| Formula | Space group | Method | Result |
|---|---|---|---|
| tetragonal ReCoOsIr₇ | No. 129 | r²SCAN | maximum local moment m_max 2.07 μ_B; μ_0M_s 0.21 T; abs(P(EF)) 12 %; magnetic energy difference ΔE = E_other − EFM (lowest-energy other order) 0.0 meV per magnetic atom |
| orthorhombic MoHCl₂ | No. 63 | r²SCAN+U+rVV10 | maximum local moment m_max 1.35 μ_B; μ_0M_s 0.00 T; magnetic energy difference ΔE = E_other − EFM (lowest-energy other order) -182.1 meV per magnetic atom |